Ba3SiO5 (tribarium silicate) (space group I4/mcm, No. 140), magnesium at the silicon position (Mg_Si), on 1 of 4 sublattice sites
functional: HSE
remark: doubtful: the k-mesh, or the interpolation on it, may be too coarse
calculated widest gap near the Fermi level: 4.586 eV
calculated gap between filled and empty levels: 0.000 eV

InZn2Sr (space group R3m, No. 160)
functional: r²SCAN
formation energy: -0.30 eV/atom

Hf4SiN2 (space group Cmcm, No. 63), neutral interstitial hafnium (Hf_i), 42-atom host supercell
functional: SG4
density of states within about 0.4 eV of the Fermi level: 0.376 states/eV per atom

In5ZnCa (space group P4/mmm, No. 123), hafnium at the calcium position (Hf_Ca), on 1 of 4 sublattice sites
functional: r²SCAN
density of states within about 0.4 eV of the Fermi level: 0.371 states/eV per atom

Rh3Pt (space group P63/mmc), (0001) surface, 6.6 Å film
functional: LDA
density of states within about 0.2 eV of the Fermi level: 1.922 states/eV per atom

Zr2GaN (space group R3m), (11-20) surface, 9.7 Å film
functional: HISS
remark: doubtful: it includes the strain energy of another functional's geometry
surface energy: 1.94 J/m2

NaCaP (space group F-43m), (110) surface, 9.5 Å film
functional: r²SCAN+D3(BJ)
electron affinity: 2.26 eV

Sr5O4 (space group I4/m)
functional: r²SCAN+D3(BJ)
calculated widest gap near the Fermi level: 2.183 eV
calculated gap between filled and empty levels: 0.035 eV

SrZnO2 (strontium zinc oxide) (space group Pna21, No. 33)
functional: GGA-PBEsol
elastic Debye temperature: 260.5 K

InTi3N (space group Cmmm, No. 65)
functional: r²SCAN
density of states within about 0.4 eV of the Fermi level: 0.634 states/eV per atom

Sb4Se3Te3 (space group Immm, No. 71), (010) face, 9.1 Å thick film
functional: SevenNet-l3i5 (machine-learned potential)
surface energy: 0.09 J/m2

Pd5La2Ge2 (space group P4/mmm, No. 123), neutral palladium antisite on the lanthanum site (Pd_La) (12-fold site), vs. pure elements, 36 atoms/cell
functional: r²SCAN
formation energy: 2.76 eV

Al4Ru6MoCr (space group Amm2, No. 38)
functional: MACE-MPA-0 (machine-learned potential)
shear modulus (Hill average): 127.8 GPa
Young's modulus (Hill average): 326.8 GPa
highest zone-centre vibration of the computed cell: 322.2 cm⁻¹
energy of mixing from CrRu3Al2 and MoRu3Al2 in the Cmmm structure: -6.220 meV/atom
Poisson's ratio (Hill average): 0.279
longitudinal speed of sound in a polycrystal: 6.951 km/s

Sc4As2PSe (space group P2/m, No. 10)
functional: r²SCAN
lattice constant a: 6.652 Å
lattice constant b: 3.842 Å
lattice constant c: 6.665 Å
density: 4.543 g/cm³
mean distance to the nearest neighbour: 2.699 Å
mean distance from P to its 6 nearest neighbours: 2.688 Å

Ni3Mg (space group P-4m2, No. 115)
functional: optB88-vdW
density of states within about 0.4 eV of the Fermi level: 1.138 states/eV per atom

AlW5Ta6 (space group Immm, No. 71), (001) face, 6.8 Å thick film
functional: GGA-PBEsol
work function: 5.04 eV